Simulation summary

| Crystal | Space group | System | Theory | Remark | Result |
|---|---|---|---|---|---|
| Fe5Sc4Zr | No. 123 | 6 GPa | WC | - | near-Fermi-level density of states (DOS, window half-width ≈ 0.2 eV) 1.111 states/eV per atom; maximum site-projected spin moment 1.605 μB |
| N4PdPtY4 | No. 65 | in the La4PdPtN4 lattice | r²SCAN | - | near-Fermi-level density of states (DOS, window half-width ≈ 0.2 eV) 0.037 states/eV per atom |
| CeBiTe | P4/nmm | -4.5% biaxial strain in the (100) plane | r²SCAN+SOC | doubtful: the cells may be in different spin or electronic states, so their differences needn't come from the stated change | near-Fermi-level density of states (DOS, window half-width ≈ 0.2 eV) 1.766 states/eV per atom; maximum site-projected spin moment 0.786 μB; maximum magnitude of the site-projected orbital moment 0.446 μB |
| BiInPd2Sn | No. 12 | - | r²SCAN | - | near-Fermi-level density of states (DOS, window half-width ≈ 0.2 eV) 0.398 states/eV per atom |
| AgNbPd | No. 107 | - | GGA-PBEsol | doubtful: the average over energy may be far from the value at the Fermi level itself, and can even change the other way | near-Fermi-level density of states (DOS, window half-width ≈ 0.2 eV) 0.569 states/eV per atom |
| T′-La2CuO4 | I4/mmm | - | HSE06 | - | near-Fermi-level density of states (DOS, window half-width ≈ 0.2 eV) 0.085 states/eV per atom |
| AlBaLiZn | No. 160 | - | vdW-DF | - | near-Fermi-level density of states (DOS, window half-width ≈ 0.2 eV) 0.452 states/eV per atom; average electron speed at the Fermi level 4.536 10⁵ m/s |
| AsCa2PPbSn | No. 99 | +1% biaxial strain parallel to (001) | HISS | - | near-Fermi-level density of states (DOS, window half-width ≈ 0.2 eV) 0.200 states/eV per atom; energy difference ΔE with respect to the unstrained lattice 2.068 meV per atom; half-trace of the in-plane stress tensor (compression negative) 1.180 GPa |